At the r2SCAN level, a (001) film of rubidium silver sulfide (RbAgS3) (thickness t ≈ 10 Å (ordered-cell indices)) shows an electron affinity (EA) of 3.10 eV.
At the HSEsol level, the (010) Cd3S2Se surface (space group Cc, #9) (d_slab = 10.9 Å) shows an electron affinity (EA) of 4.26 eV.
At the HSE06 level, the (110) RbCdGeAs2 surface (space group P-1, #2) (d_slab = 12.5 Å) shows an electron affinity (EA) of 2.47 eV.
At the r2SCAN level, the (11-20) facet of rubidium yttrium thallium sulfide (RbY2TlS4) (space group P-6m2, #187) (d_slab = 8.0 Å) shows an electron affinity (EA) of 2.02 eV.
According to PBEsol, the (10-11) facet of yttrium selenide (Y2Se3) (space group R-3c, #167) (d_slab = 8.8 Å) has an electron affinity (EA) of 4.51 eV.
According to r2SCAN, the (100) surface of Rb2MgCl2I2 (space group I4/mmm) (7.6 Å film) has an electron affinity (EA) of 1.67 eV.
According to r2SCAN, the (100) surface of ScBiO3 (space group P21/c) (13.0 Å film) has an electron affinity (EA) of 2.64 eV.
According to HSE06, the (010) facet of barium gallium tin arsenide (Ba2GaSnAs) (space group P21/m, #11) (d_slab = 4.6 Å) has an electron affinity (EA) of 2.24 eV.
At the HISS level, a (010) film of cadmium mercury telluride (Cd2HgTe3) (~14 Å thick ({110} of the parent cubic lattice), outermost Te replaced by S) shows an electron affinity (EA) of 4.26 eV.
At the LDA level, the (010) facet of sodium calcium bismuth hydride (NaCa3Bi2H) (space group Immm, #71) (d_slab = 9.4 Å) shows an electron affinity (EA) of 1.94 eV.
According to r2SCAN, the (11-20) surface of Hg2ZnSe3 (space group P3m1) (10.5 Å film) has an electron affinity (EA) of 4.69 eV.
According to MS-PBEl, the (010) surface of NaO2Br (space group P21/c) (17.0 Å film) has an electron affinity (EA) of 1.91 eV.
At the HSE06 level, a sheet of platinum telluride (PtTe2) shows an electron affinity (EA) of 3.89 eV.
According to HISS+SOC, a (11-20) film of BaCdOS (thickness t ≈ 8 Å (ordered-cell indices)) has an electron affinity (EA) of 1.89 eV.
At the PBEsol level, the (11-20) surface of SrCu2Se2 (space group P-3m1) (6.2 Å film) shows an electron affinity (EA) of 2.67 eV.
At the PBEsol level, the (100) facet of avogadrite (KBF4) (space group Pnma, #62) (d_slab = 4.3 Å) shows an electron affinity (EA) of 1.24 eV.